Simulation summary

1. Ni2Fe3Nb(PO4)6 in R3: r2SCAN+U average volume per atom 12.1 Å^3/atom
2. monoclinic CoTe₃₁Zr₃₂ in Cm: DFT (r2SCAN) average volume per atom 24.7 Å^3/atom
3. orthorhombic Au₃NiO₆ in Cmmm: DFT (r2SCAN) average volume per atom 12.9 Å^3/atom
4. rhombohedral O₁₆PtZn₇ in R-3: r2SCANh average volume per atom 9.8 Å^3/atom
5. tetragonal CuGaTe₄Zn₂ in I-4, no spin: DFT (r2SCAN) average volume per atom 27.9 Å^3/atom
6. tetragonal Pd₉Sn₂Ta in P4/mmm: DFT (r2SCAN) average volume per atom 15.8 Å^3/atom
7. Ag3Au3In in P63/m: DFT (r2SCAN) average volume per atom 17.9 Å^3/atom
8. tetragonal Al₃W in I4/mmm: DFT (r2SCAN) average volume per atom 14.9 Å^3/atom